{"compound": "C₄H₁₂Br₆O₄Ta₂", "space_group": "P1̄, #2", "system": "at 1.5 GPa", "method": "r²SCAN+D3(BJ)", "remark": "doubtful: the k-points may have missed a band edge, or a crossing of bands", "electron effective mass [m_e]": 4.65}
{"compound": "ZrNb3Se8", "space_group": "R-3m", "system": "on the lattice of ZrTi3Se8", "method": "HSE06", "calculated energy band gap [eV]": 0.00}
{"compound": "Ti₄Si₃Ge", "space_group": "P2/m, #10", "system": "+4.5% strain along the [100] axis, no transverse cell relaxation", "method": "LDA", "N(E) within ~0.2 eV of E_F [states/eV per atom]": 0.642}
{"compound": "Mg2Sc2Li", "space_group": "I4/mmm", "method": "PET-OMat-S (machine-learned potential)", "bulk modulus K [GPa]": 39}